First-principles data

- Si, germanium interstitial (Ge_{i}), N↑ − N↓ equivalent to 0 μB at q = 0 and 1 μB at q = -1: DD-r²SCAN (remark: such barriers missed their lab check, and real ones can be far lower) Marcus-theory energy barrier to electron capture, initial charge 0 0.00 eV
- monoclinic HfO2 (P2_1/c, monoclinic), hydrogen–carbon defect pair (H_{i}–C_{O}), O site with 3 Hf ligands, mean bond length 2.08 Å, net spin moment 0 μB when the charge is +3 and 1 μB when it is +2, metastable geometry at charge +3: HISS (remark: it has rearranged away from the named sites; one charge is never the lowest (negative U); the carrier changes its orbital on the way; one vibration describes it poorly; the host also self-traps holes; from an extrapolated curve; such barriers missed their lab check, and real ones can be far lower) Marcus hole-capture barrier, q = +2 0.01 eV
- alpha-quartz SiO2 (P3_221, trigonal), lead on the silicon site (Pb_{Si}), N↑ − N↓ equivalent to 0 μB at q = 0 and 1 μB at q = -1: HISS (remark: other motions may carry the capture; such barriers missed their lab check, and real ones can be far lower) Marcus-theory energy barrier to electron capture, initial charge 0 0.48 eV
- monoclinic ZrO2, osmium on the zirconium site (Os_{Zr}), N↑ − N↓ equivalent to 2 μB at q = 0 and 1 μB at q = -1: HSE06 (remark: the host also self-traps holes; such barriers missed their lab check, and real ones can be far lower) Marcus hole-capture barrier, q = -1 2.21 eV